Calculated properties

SrCaMn₈As₄ (P2/m) by HSE06 (remark: doubtful: it includes the strain energy of another functional's geometry) -> ΔHf -0.3 eV/atom
La₄Co₂ZnCd₂ (Pm), biaxially strained by -1.5% in the (001) plane by r2SCAN -> density of states within about 0.2 eV of the Fermi energy 0.771 states/eV per atom, E(ε) − E(0) 2.675 meV per atom, mean in-plane normal stress in the tension-positive convention -1.018 GPa
Cs₆TeSO₈F₂ (F4̄3m), (111) biaxial strain, ε∥ = +3%, ε⊥ = 0 by r2SCAN -> effective mass of electrons 0.89 m_0
Fe₇Al₂ (P3̄m1) by PET-OMat-S (machine-learned potential) -> isotropic shear modulus μ (Hill approximation) 70.67 GPa, isotropic Young's modulus in the Voigt–Reuss–Hill (VRH) scheme 182.8 GPa, elastic stiffness coefficient c11 279.2 GPa, elastic stiffness coefficient c12 91.80 GPa, elastic stiffness coefficient c13 60.81 GPa, elastic stiffness coefficient c33 345.1 GPa
VBr₃ (C2/m), moments aligned ferromagnetically by HSE06+D3(BJ) -> calculated E_gap 2.1 eV
Sc₂Cu₂Al₂InSn (Cmmm) by HSE06 -> bulk modulus B0 86 GPa
Rh₄Ni (R3̄m) by PBEsol -> bulk modulus B0 278 GPa
Ge₄SSe₂Te (I4̄2m) by r2SCAN -> V/N 28 Å³ per atom
VPd₇ (Fm3̄m) by MACE-MPA-0 (machine-learned potential) (remark: without LO-TO splitting) -> maximum zone-center phonon frequency (no LO-TO splitting) 228 1/cm
SnPt₂Se₆ (C2/m), uniaxial [010] strain of -0.5% by rev-vdW-DF2 -> effective mass of electrons 0.37 m_0
Ir₂Al₃ (P6₃/mmc), at 6 GPa by LDA -> density of states within about 0.2 eV of the Fermi energy 0.313 states/eV per atom
Ni₅In₂ (Cccm), biaxially strained by +3% in the (001) plane by PET-OMat-S (machine-learned potential) -> E(ε) − E(0) 16.12 meV per atom, mean in-plane normal stress in the tension-positive convention 6.100 GPa
ZrTa2SnSe8 (P2/m) by r2SCAN+rVV10 -> V/N 25 Å³ per atom
Al6PAs5 (R3) by HSE06 -> calculated E_gap 2.5 eV
Hg₈S₃Se₄Te (P4/mmm) by r2SCAN -> reflectance R at λ = 589 nm 40.96 %, n(589 nm) 3.804, extinction coefficient κ (λ = 589 nm) 1.641, n(193 nm) 1.159, extinction coefficient κ (λ = 193 nm) 1.406
C₆H₁₈N₈O₆S₂ (P1̄) by DD-PBE0 -> calculated E_gap 5.9 eV